Calculated properties

HSE06 predicts that H_i in amorphous InGaZnO4 with a low mass density of 5.53 g/cm³ (structure 8, 168 atoms per cell, EF = EC, μ = ½E(H2)) (remark: a learned potential made the glass; not checked against measurements) has a site-minimum formation energy, charge +1 of -1.03 eV and an E_form at the most stable site (q = -1, hydride only for q = -1) of 0.42 eV.